LDA predicts that cubic PtPdSi in F-43m, cubic (+3% uniaxial strain along [001], other dimensions held) has a near-Fermi-level density of states (DOS, window half-width ≈ 0.2 eV) of 0.397 states/eV per atom, an average band velocity magnitude at EF of 7.175 10⁵ m/s, a ΔE vs. the undeformed cell of 5.567 meV per atom and a uniaxial tensile stress (negative in compression) of 4.803 GPa.
PBE+U gives LaCr3B4O12 in R32 a maximum spin magnetic moment on a single atom of 2.940 Bohr magnetons.
MACE-MPA-0 (machine-learned potential) predicts that orthorhombic Mg5CuO6 in Cmmm, orthorhombic has a min. optical phonon freq. at Γ (imag. as negative) of 168.4 cm^-1.
PBE+D3 gives a two-dimensional (2D) nanosheet of SnO (+0.8% biaxial strain in its plane) a theoretical minimum direct band gap of 2.869 eV.
r²SCAN gives TiSiC2 in P3m1 (remark: doubtful: it includes the strain energy of another functional's geometry) a formation energy per atom of -0.30 eV per atom.
GGA-PBE predicts that CdZn4S5 in R3m (-1.2% biaxial strain in the (10-10) plane) has an atomic volume of 20.7 Å³/atom.
LDA predicts that Ca2CuO2Cl2 in I4/mmm (+1% biaxial strain in the (001) plane) has an a of 3.821 Å, a c-axis lattice parameter of 14.36 Å, a calculated density of 3.907 g cm⁻³, an average nearest-neighbor distance of 2.278 Å, a shortest bond length from Cu to its first coordination sphere of 1.910 Å and a distance from copper to the furthest atom in its first coordination sphere of 1.910 Å. Experiment gives unstrained Ca2CuO2Cl2 (K2NiF4 type, I4/mmm) a = 3.866, c = 14.975 Å (X-ray diffraction).
GGA-PBE predicts that corderoite (Hg3S2Cl2) (at 4 GPa) has an a of 8.819 Å, a calculated density of 7.136 g cm⁻³, an average nearest-neighbor distance of 2.537 Å, a shortest bond length from S to its first coordination sphere of 2.429 Å, a distance from sulfur to the furthest atom in its first coordination sphere of 2.429 Å and a relative change in volume ΔV/V0 of -11.98 %. As measured, Hg3S2Cl2 (corderoite (α), cubic, I213) at ambient pressure has a density of 6.89 g/cm³. As measured, Hg3S2Cl2 (α, cubic, I213) at ambient pressure has a = 8.949 Å.
MACE-MPA-0 (machine-learned potential) gives SrCaS2 in R-3m a min. optical phonon freq. at Γ (imag. as negative) of 119.0 cm^-1.
GGA-PBE predicts that orthorhombic NiCu3 in Pmmm, orthorhombic (-3.6% biaxial strain in the (001) plane) has an atomic volume of 11.3 Å³/atom.
PBE+D3(BJ) gives rhombohedral BiSb3Se3Te3 in R3m, rhombohedral (+2.4% biaxial strain in the (001) plane) a strain along the (001) plane normal of -2.678 %.
GGA-PBE predicts that ScLuAl2O6 in Pmma has a hole eff. mass (directional harmonic avg.) of 1.171 mₑ.
PBE+U predicts that rhombohedral K2NaV3F12 in R-3m, rhombohedral has a net magnetization of 0.33 Bohr magnetons per atom.
MACE-MPA-0 (machine-learned potential) gives orthorhombic GaAlNP in Pmm2, orthorhombic (-1% uniaxial strain along [100]) an atomic volume of 15.3 Å³/atom.
GGA-PBE gives monoclinic Mn2PBr in Cm, monoclinic (-2% uniaxial strain along [100]) a net magnetization of 0.00 Bohr magnetons per atom.
GGA-PBE gives monoclinic FeCo2Te4 in C2/m, monoclinic (at 10 GPa) a near-Fermi-level density of states (DOS, window half-width ≈ 0.2 eV) of 0.646 states/eV per atom, a DOS spin polarization near EF of -0.37 % and a maximum spin magnetic moment on a single atom of 0.498 Bohr magnetons.